Calculated properties

tetragonal Ba$_{2}$IrZnN (P4/mmm), -1% [110] uniaxial strain | r²SCAN | N(E) within ~0.2 eV of E$_{F}$ 0.435 states/eV per atom | strain energy per atom 0.279 meV/atom | uniaxial stress (+ tensile, − compressive) -0.358 GPa
cubic RbSrMgIn (F$\bar{4}$3m), in the unit cell of BaSrMgIn | vdW-DF-cx | N(E) within ~0.2 eV of E$_{F}$ 0.898 states/eV per atom | mean Fermi velocity ⟨v$_{F}$⟩ 4.047 10⁵ m/s
orthorhombic NbWMoSi$_{6}$ (Fmm2) | vdW-DF-cx | N(E) within ~0.2 eV of E$_{F}$ 0.286 states/eV per atom
tetragonal Ti$_{3}$Te$_{2}$ (I4/mmm) | rVV10 | N(E) within ~0.2 eV of E$_{F}$ 0.904 states/eV per atom | G$_{Hill}$ 29.89 GPa | isotropic Young's modulus in the Voigt–Reuss–Hill (VRH) scheme 74.83 GPa | elastic stiffness constant C$_{11}$ 142.5 GPa | elastic stiffness constant C$_{12}$ 61.27 GPa | elastic stiffness constant C$_{13}$ 14.01 GPa
Hf2BSe (P63/mmc), on the lattice of Hf2CSe | SCAN | N(E) within ~0.2 eV of E$_{F}$ 0.377 states/eV per atom
rhombohedral In$_{2}$Al$_{3}$Sb$_{5}$ (R$\bar{3}$m) | GGA-PBEsol | N(E) within ~0.2 eV of E$_{F}$ 0.588 states/eV per atom
tetragonal MgAl (P4/mmm) | GGA-PBEsol | N(E) within ~0.2 eV of E$_{F}$ 0.402 states/eV per atom | mean Fermi velocity ⟨v$_{F}$⟩ 11.76 10⁵ m/s
Sc2TiN3 (Immm), on the lattice of Sc2ZrN3 | r2SCAN+SOC | N(E) within ~0.2 eV of E$_{F}$ 0.278 states/eV per atom
PdCuSn2 (Fm-3m) | LDA | N(E) within ~0.2 eV of E$_{F}$ 0.472 states/eV per atom | mean Fermi velocity ⟨v$_{F}$⟩ 9.290 10⁵ m/s | elastic stiffness constant C$_{11}$ 114.3 GPa | elastic stiffness constant C$_{12}$ 111.3 GPa | elastic stiffness constant C$_{44}$ -5.93 GPa
AlRhH6 (R-3m) | GGA-PBEsol | N(E) within ~0.2 eV of E$_{F}$ 0.144 states/eV per atom
eta-AuSn$_{4}$ (Ccce), +0.8% [100] uniaxial strain | r2SCAN+SOC | N(E) within ~0.2 eV of E$_{F}$ 0.414 states/eV per atom | strain energy per atom 0.382 meV/atom | uniaxial stress (+ tensile, − compressive) 0.437 GPa
Hf4AuC2As (P-6m2) | r²SCAN | N(E) within ~0.2 eV of E$_{F}$ 0.406 states/eV per atom
tetragonal Ni$_{5}$SiAs (P4/mmm) | LAK | N(E) within ~0.2 eV of E$_{F}$ 0.592 states/eV per atom
tetragonal HfTiMoAu (P4mm) | r²SCAN (remark: doubtful) | N(E) within ~0.2 eV of E$_{F}$ 0.726 states/eV per atom
orthorhombic VH (Cccm) | LDA | N(E) within ~0.2 eV of E$_{F}$ 0.335 states/eV per atom | mean Fermi velocity ⟨v$_{F}$⟩ 4.265 10⁵ m/s
tetragonal Nb$_{2}$Fe (I4/mcm) | GGA-PBEsol | N(E) within ~0.2 eV of E$_{F}$ 1.099 states/eV per atom | G$_{Hill}$ 56.46 GPa | isotropic Young's modulus in the Voigt–Reuss–Hill (VRH) scheme 155.6 GPa | elastic stiffness constant C$_{11}$ 290.4 GPa | elastic stiffness constant C$_{12}$ 192.7 GPa | elastic stiffness constant C$_{13}$ 160.3 GPa
hexagonal BaSrGa$_{4}$ (P6/mmm) | r²SCAN | N(E) within ~0.2 eV of E$_{F}$ 0.451 states/eV per atom | Drude ħω_p (rms average over x, y and z) 3.397 eV | intraband plasma frequency ω$_{p}$ (E ∥ ab) 3.974 eV | unscreened plasma frequency along c 1.741 eV | ρ × λ (directional average) 23.12 10⁻¹⁶ Ω m² | basal-plane ρλ 17.31 10⁻¹⁶ Ω m²
Ti3Mo3Al2 (Pmm2) | TM | N(E) within ~0.2 eV of E$_{F}$ 1.339 states/eV per atom
tetragonal MgNiIn (I4mm), in the unit cell of MgPtIn | r²SCAN | N(E) within ~0.2 eV of E$_{F}$ 0.435 states/eV per atom | mean Fermi velocity ⟨v$_{F}$⟩ 6.410 10⁵ m/s | Drude ħω_p (rms average over x, y and z) 5.401 eV | intraband plasma frequency ω$_{p}$ (E ∥ ab) 5.536 eV | unscreened plasma frequency along c 5.119 eV | ρ × λ (directional average) 11.80 10⁻¹⁶ Ω m²
hexagonal Ru$_{5}$Rh (P$\bar{6}$2m) | HSE | N(E) within ~0.2 eV of E$_{F}$ 0.652 states/eV per atom
Sr2Pd2Ag (Immm), +0.75% shear strain between [010] and [100] | optB88-vdW | N(E) within ~0.2 eV of E$_{F}$ 0.332 states/eV per atom
BaSrCaFeO5 (Imm2), at 4 GPa | HSE | N(E) within ~0.2 eV of E$_{F}$ 0.079 states/eV per atom | spin polarization near the Fermi level -54.56 % | maximum local spin moment 2.647 Bohr magnetons
MgZr3N (Pmmm), -3.6% biaxial strain in the (100) plane | HISS | N(E) within ~0.2 eV of E$_{F}$ 0.330 states/eV per atom | strain energy per atom 44.12 meV/atom | mean in-plane stress σ$_{∥}$ (positive = tensile) -11.07 GPa
tetragonal Mg$_{5}$PdIn (P4/mmm) | revTPSS | N(E) within ~0.2 eV of E$_{F}$ 0.334 states/eV per atom
orthorhombic Ba$_{2}$Pd$_{3}$P (Pmm2) | r2SCAN+rVV10 | N(E) within ~0.2 eV of E$_{F}$ 0.489 states/eV per atom
TaRuNiCu (Pmmm), -0.8% biaxial strain in the (001) plane | HISS | N(E) within ~0.2 eV of E$_{F}$ 0.117 states/eV per atom | strain energy per atom 2.443 meV/atom | mean in-plane stress σ$_{∥}$ (positive = tensile) -3.860 GPa
trigonal Ti$_{3}$S$_{2}$Te$_{4}$ (P3m1) | r2SCAN+rVV10 | N(E) within ~0.2 eV of E$_{F}$ 0.401 states/eV per atom | G$_{Hill}$ 20.48 GPa | isotropic Young's modulus in the Voigt–Reuss–Hill (VRH) scheme 50.67 GPa | elastic stiffness constant C$_{11}$ 97.37 GPa | elastic stiffness constant C$_{12}$ 26.29 GPa | elastic stiffness constant C$_{13}$ 11.30 GPa
monoclinic HfSnS$_{2}$Se$_{2}$ (Cm) | LDA | N(E) within ~0.2 eV of E$_{F}$ 0.218 states/eV per atom
PdNiO2 (R-3m), -0.5% biaxial strain in the (0001) plane | r2SCAN+SOC | N(E) within ~0.2 eV of E$_{F}$ 0.579 states/eV per atom | mean Fermi velocity ⟨v$_{F}$⟩ 3.097 10⁵ m/s | strain energy per atom 0.547 meV/atom | mean in-plane stress σ$_{∥}$ (positive = tensile) -1.693 GPa
tetragonal Ti$_{2}$NiAu (P4mm), (100)-plane biaxial strain: -1.2% | HSE | N(E) within ~0.2 eV of E$_{F}$ 0.480 states/eV per atom | mean Fermi velocity ⟨v$_{F}$⟩ 4.191 10⁵ m/s | strain energy per atom 2.767 meV/atom | mean in-plane stress σ$_{∥}$ (positive = tensile) -2.468 GPa
trigonal HfTaSnSe$_{6}$ (P3m1) | vdW-DF2 | N(E) within ~0.2 eV of E$_{F}$ 0.348 states/eV per atom
trigonal Sc$_{2}$Ru$_{3}$Sn (P$\bar{3}$m1) | HSE | N(E) within ~0.2 eV of E$_{F}$ 0.432 states/eV per atom